* Ca2Cu2AsSb (P-6m2), +1.2% (10-10) biaxial strain: r2SCAN+SOC cell volume per atom 22.0 Å³/atom
* Sr2Ca2Sb2S (I4/mmm): rev-vdW-DF2 lowest q = 0 optical phonon frequency ν_opt (minus sign if imaginary) 48.35 cm-1
* Cd2HgZnSe4 (Cm), +0.8% (001) biaxial strain: PET-OMat-S (machine-learned potential) lowest q = 0 optical phonon frequency ν_opt (minus sign if imaginary) 27.20 cm-1
* Mo2Cr3Fe (R-3m), -1.5% strain applied along the [11-20] axis: DFT-r2SCAN average transverse strain 0.516 %
* Pb2Sb2O7 (lead antimonate) (C2/m): Hartree-Fock (remark: without LO-TO splitting) maximum zone-center phonon frequency (no LO-TO splitting) 916 cm-1
* NiPtCu8 (P4/m): GAM cell volume per atom 12.7 Å³/atom
* BaTiAs2 (P63/mmc), +3.6% biaxial strain in the (0001) plane, other dimensions held: SevenNet-0 (machine-learned potential) lowest q = 0 optical phonon frequency ν_opt (minus sign if imaginary) 44.37 cm-1
* K2AlInO4 (P2/m): DFT-PBEsol lowest q = 0 optical phonon frequency ν_opt (minus sign if imaginary) 113.7 cm-1, average high-frequency dielectric constant 3.641, n_∞ (orientational average) 1.908
* Zn2SnSiAs3P (P1): DFT-PBEsol enthalpy of formation -0.18 eV per atom
* TaZnAl2 (I-4m2): PET-OMat-S (machine-learned potential) enthalpy of formation -0.19 eV per atom
* MgTiAu2 (P63/mmc), in the MgScAu2 lattice: DFT-PBEsol (remark: doubtful) ρ_ph(300 K) in the ab plane 123.4 uOhm cm, ρ_ph(300 K) along c 129.2 uOhm cm, λ_ep 0.415, electronic mean free path ℓ at 300 K 3.615 nm
* Zr2InC MAX phase (P63/mmc): DFT-PBEsol average DOS within approximately ±0.2 eV of the Fermi level 0.283 states/eV per atom